Simulation summary

[PBEsol] antiperovskite Ca3NSb, As incorporated on the Sb sublattice, 1 out of 7: ΔE_sub = 0.12 eV
[LDA] SnSiGe2 [P3m1, #156], Al incorporated on the Sn sublattice (next to 4 Ge), 1 out of 8: ΔE_sub = -0.14 eV